Task: estimate the LAK on r2SCAN geometries result for Zn$_{2}$SnO$_{4}$ (P$_{4122}$) with 6.25% of the Sn atoms replaced by Mo (7.7×10²⁰ cm⁻³) (non-SOC calculation, ordered array of neutral impurities, host at its undoped r2SCAN lattice constants) (remark: not checked against measurements).
Answer: centroid of the minority-spin Mo d resonance in the conduction band, measured from the valence band maximum 4.20 eV, E$_{min}$ − E$_{VBM}$ of the minority-spin Mo d level in the conduction band 3.77 eV, top of the spin-minority Mo d states lying in the conduction band relative to the valence band maximum 4.74 eV, fractional occupation of the conduction-band Mo d level in the minority spin channel 0.0 % and share on Mo of the minority-spin Mo d level in the conduction band 72 %